| compound | space group | case | functional | remark | result |
|---|---|---|---|---|---|
| WSi2 | I4/mmm, #139 | free-standing (110) nanofilm (thickness 0.91 nm), 4-atomic-layer film with current flowing along [1-1-1] at 300 K | RPBE on rescaled r2SCAN geometries | not checked against measurements | ballistic conductance per width G/W at -0.2 eV relative to the Fermi level 9.28 G₀/nm; ballistic conductance per width G/W at -0.1 eV relative to the Fermi level 8.02 G₀/nm; ballistic conductance per width G/W at +0.1 eV relative to the Fermi level 5.69 G₀/nm; ballistic conductance per width G/W at +0.2 eV relative to the Fermi level 5.54 G₀/nm |
| gas-phase reaction YCp2(NiPr2) → YCp2 + NiPr2 | - | - | a collision-limit estimate on ωB97M(2)//PBE0-D3(BJ) | not checked against measurements | upper limit of log10 k∞ (k∞ in s⁻¹) at 200 °C -18.3; upper limit of log10 k∞ (k∞ in s⁻¹) at 300 °C -11.4; upper limit of log10 k∞ (k∞ in s⁻¹) at 400 °C -6.6 |
| Lu,Nb co-doped antipolar orthorhombic Pbca HfO2 with 12.5% Lu and 12.5% Nb on the cation sites | - | fully relaxed, single Hf24Lu4Nb4O64 SQS | r2SCAN+rVV10 | - | cell volume divided by the number of cation sites 33.00 Å^3 |
| H–Lu pair (neutral atoms, isolated) | - | best candidate found for the electronic ground state | scalar-relativistic r2SCAN | - | HOMO energy at 0.3 Å -3.62 eV; HOMO energy at 0.35 Å -3.61 eV; HOMO energy at 0.4 Å -3.59 eV; HOMO energy at 0.45 Å -3.54 eV; HOMO energy at 0.5 Å -3.48 eV; HOMO energy at 0.6 Å -3.85 eV |
| Zn4La | Cmcm, #63 | crystal structure from r2SCAN, cell edges c, a, b in order of increasing length | DFT-HSE06 | - | ballistic conductance per unit area across the (001) plane 0.474 ×10¹⁵ S/m²; ballistic conductance per unit area across the (100) plane 0.411 ×10¹⁵ S/m²; ballistic conductance per unit area across the (010) plane 0.401 ×10¹⁵ S/m²; ballistic conductance per unit area across the (110) plane 0.406 ×10¹⁵ S/m²; ballistic conductance per unit area across the (101) plane 0.445 ×10¹⁵ S/m²; ballistic conductance per unit area across the (011) plane 0.464 ×10¹⁵ S/m² |
| CH4/Cu(111) | - | - | RPBE//rev-vdW-DF2 | the same calculation in rev-vdW-DF2 missed its lab check | adsorption energy E_ads (negative = bound) 0.09 eV |
| F/TiN(111) (1 ML, adsorbed at the next-layer N sites) | - | Mo(CO)6 adsorbed, 0.93 nm² supercell | r2SCAN+rVV10 | - | Δμ_z of the cell on adsorption, with z along the outward normal and positive meaning positive end outward 0.00 e Å; adsorption-induced work function change 0.00 eV; zero-point vibrational energy correction to E_ads 0.01 eV; adsorption entropy from harmonic vibrational frequencies at 250 °C and 1 bar -168 J/(mol K) |
| a-Si3N4 surface bearing 4.3 NH2 groups and 4.3 NH groups per nm² | - | reaction N-H* + MoCl5 → N-MoCl4* + HCl at a full inhibitor layer of benzenethiol (bound by PhSH + NH2* → C6H5S* + NH3; 3.4 per nm²), in-plane cell area 1.16 nm², pressure of the gas 10 Pa | transition-state theory on optB88-vdW//r2SCAN+rVV10 | not checked against measurements; its edge-sharing tetrahedra may be unusually reactive; one patch of a glass that a learned potential made; the slab has a lower form; with estimated vibrations | log10(net TOF / s⁻¹) at 250 °C, without competing reactions -20.3; log10(net TOF / s⁻¹) at 400 °C, without competing reactions -16.3; log10(net TOF / s⁻¹) at 550 °C, without competing reactions -13.7 |
| CpH adsorbed on bare RuAl(110) | - | 1.00 intact molecules per nm² | rev-vdW-DF2 | the same calculation in r2SCAN+rVV10 missed its lab check | adsorption energy (negative if bound) -2.08 eV |
| InAs | - | W interstitial | DD-RSH-CAM | this charge state isn't settled | nearest-neighbor W-As distance (charge state +3) 2.53 Å; nearest-neighbor W-As distance (charge state +1) 2.59 Å |
| CH3NHCH2CH2 on the Ni/Si-terminated (111) surface of NiSi | - | - | rev-vdW-DF2 | - | minimum bond length from adsorbed-species carbon to surface silicon 1.92 Å; minimum bond length from adsorbed-species nitrogen to surface silicon 2.03 Å; C-C bond length of the adsorbed species 1.53 Å; longest C-N bond length in the adsorbate 1.51 Å |
| step in which adsorbed TiBr4 and adsorbed AlH3 react to give adsorbed AlH3Br and adsorbed TiBr3 on Al-terminated Al3Ti(110) | - | - | rev-vdW-DF2 | the program warned about an electronic state | length of the breaking Ti-Br bond in the transition state 3.24 Å; forming Br-Al bond distance at the TS 2.60 Å; imaginary frequency of the transition state (magnitude, rigid slab) 44 cm-1; Q_ads^TS (Bader, net) -2.70 e; ZPVE correction to the forward barrier height -0.02 eV |
| twin boundary on the (31-43) plane of WC-structure WC | - | - | DFT-r2SCAN | not checked against measurements | interfacial energy of the grain boundary 3.617 J/m2; ΔV/A 0.24 Å |
| clean W(110) surface | - | reaction Hf(NMe2)4 → C8H23HfN4* + H* (by C-H scission; Hf(NMe2)4 = tetrakis(dimethylamido)hafnium) at a full inhibitor layer of CF3COOH (bound by CF3COOH → C2OF3* + O* + ½ H2; 3.4 per nm²), 1.48 nm² supercell | optB88-vdW//r2SCAN+rVV10 | not checked against measurements; from a constrained structure, not a true saddle | apparent activation energy relative to the separated reactants -1.74 eV; shift of the transition-state energy by the inhibitor, inhibited less uninhibited surface, each at its best site 1.19 eV |
| cubic diamond (C) | - | substitutional Ti, neutral defects at 1e20 cm⁻³ | HSE06 (partly with r2SCAN force constants) + T-matrix and Boltzmann transport | the same calculation in r2SCAN missed its lab check; from a small supercell, whose images affect the defect strongly | κ_L (300 K, defect mass perturbation only) 815 W/m-K; lattice thermal conductivity at room temperature with defect scattering from force-constant changes only 907 W/m-K |
| a-InGaZnO4 obtained at a quenching rate of 3 K ps⁻¹ | - | O atom (bonded to 1 In, 2 Ga and 1 Zn; 3.43 Å from the defect) at an O vacancy holding one H (charge -1; as H on metal; the missing O was bonded to 1 In, 1 Ga and 2 Zn; nearest metals Zn at 1.6 Å, Zn at 1.9 Å, Ga at 2.2 Å, In at 2.6 Å and Ga at 3.0 Å) | HSE06 on r2SCAN geometries | such values missed their lab check; a learned potential made the glass; metals trap two of the electrons, and in HSE06 such forms are almost never as stable as charge +1; the sign means little, as η is near 1 | ¹⁷O NMR quadrupolar coupling parameter C_Q 2.54 MHz |